DFT results

We ran r2SCAN on the bcc Mo(110) / 7 atomic planes of Ta-terminated WC-type TaN(0001) / bcc Mo(110) junction (lowest layer listed first, matched at 15:14:15 surface cells, strain within 0.9%, close-packed rows parallel) (remark: an idealized interface) and found that its interface spacing between TaN and the top Mo is 2.37 Å, its nearest-neighbour N–Mo spacing (minimum) between the TaN and the overlying Mo is 3.87 Å and its nearest-neighbour Ta–Mo spacing (minimum) between the TaN and the overlying Mo is 2.72 Å.
When the bcc Mo(110) / 7 atomic planes of Ta-terminated rock-salt TaN(111) / fcc Cu(111) junction (written from the bottom layer up, lattice-matched with 10:9:12 surface cells, strains up to 3.8%, close-packed rows misoriented by 0° at the lower interface and 29° at the upper) is calculated with r2SCAN (remark: an idealized interface; a lower structure may exist), the interface spacing between TaN and the top Cu is 2.21 Å, the nearest-neighbour N–Cu spacing (minimum) between the TaN and the overlying Cu is 3.44 Å and the nearest-neighbour Ta–Cu spacing (minimum) between the TaN and the overlying Cu is 2.51 Å.
When the bcc Mo(110)/TiN(111)/bcc Mo(110) junction with 7 atomic layers of Ti-terminated rock-salt TiN (lowest layer listed first, matched at 10:9:10 surface cells, strain within 0.9%, close-packed rows parallel) is calculated with r2SCAN (remark: an idealized interface), the interface spacing between TiN and the top Mo is 2.34 Å, the nearest-neighbour N–Mo spacing (minimum) between the TiN and the overlying Mo is 3.57 Å and the nearest-neighbour Ti–Mo spacing (minimum) between the TiN and the overlying Mo is 2.71 Å.
We ran r2SCAN on the D023 Al3Zr(114) / 7 atomic planes of N-terminated rock-salt TiN(111) / D023 Al3Zr(114) junction (layer sequence from the bottom, lattice-matched with 1:8:1 surface cells, maximum strain of 3.6%, close-packed rows unrotated, leads aligned with each other) (remark: an idealized interface) and found that its vertical distance between the facing atomic planes of TiN and the Al<sub>3</sub>Zr below it is 1.19 Å, its closest Al-N approach between the lower Al<sub>3</sub>Zr and the TiN is 1.98 Å, its closest Al-Ti approach between the lower Al<sub>3</sub>Zr and the TiN is 2.95 Å, its closest Zr-N approach between the lower Al<sub>3</sub>Zr and the TiN is 2.21 Å and its closest Zr-Ti approach between the lower Al<sub>3</sub>Zr and the TiN is 3.11 Å.
We ran r2SCAN on the Mo-terminated A15 Mo3Si(001) / 7 atomic planes of N-terminated rock-salt TiN(111) / Mo-terminated A15 Mo3Si(001) junction (lowest layer listed first, matched at 3:10:3 surface cells, strain within 3.9%, close-packed rows parallel) (remark: an idealized interface; a lower structure may exist) and found that its interlayer spacing at the TiN/top Mo<sub>3</sub>Si interface is 1.26 Å, its shortest N-Si contact at the top Mo<sub>3</sub>Si-on-TiN interface is 1.79 Å, its shortest N-Mo contact at the top Mo<sub>3</sub>Si-on-TiN interface is 1.94 Å, its shortest Ti-Si contact at the top Mo<sub>3</sub>Si-on-TiN interface is 2.74 Å and its shortest Ti-Mo contact at the top Mo<sub>3</sub>Si-on-TiN interface is 2.78 Å.
We ran r2SCAN on the bcc W(110) / 4 atomic planes of Mo2N (fcc metal with ordered N in half of its octahedral holes)(001) / bcc W(110) junction (listed from the bottom up, matched at 8:3:8 surface cells, strained by up to 2.7%, each crystal's close-packed rows turned from the last one's by 8° then 8°) (remark: an idealized interface; a layer is distorted or partly rebuilt) and found that its interlayer spacing between the lower W and the Mo<sub>2</sub>N is 2.25 Å, its minimum W-N distance at the interface between the lower W and the Mo<sub>2</sub>N is 2.13 Å and its minimum W-Mo distance at the interface between the lower W and the Mo<sub>2</sub>N is 2.50 Å.
When the bcc Mo(110) / 9 atomic planes of O-terminated monoclinic MoO2(010) / bcc W(110) junction (written from the bottom layer up, lattice-matched with 12:3:12 surface cells, strains up to 3.8%, close-packed rows misoriented by 12° at the lower interface and 12° at the upper) is calculated with r2SCAN (remark: an idealized interface; a layer is distorted or partly rebuilt; a lower structure may exist), the interlayer spacing between the lower Mo and the MoO<sub>2</sub> is 1.35 Å, the minimum Mo-O distance at the interface between the lower Mo and the MoO<sub>2</sub> is 2.00 Å and the shortest Mo-Mo distance (between the lower Mo and the MoO2) is 2.57 Å.
When the Mo2N (fcc metal with ordered N in half of its octahedral holes)(001) / fcc Cu(111) junction (from bottom to top, interface supercell of 3:10 surface cells, strain no more than 1.5%, close-packed rows 14° off those of the crystal before) is calculated with r2SCAN (remark: an idealized interface), the interlayer spacing (between the lower Mo2N and the upper Cu) is 2.33 Å, the N–Cu distance of closest approach between Mo<sub>2</sub>N and the Cu on top of it is 2.27 Å and the Mo–Cu distance of closest approach between Mo<sub>2</sub>N and the Cu on top of it is 2.59 Å.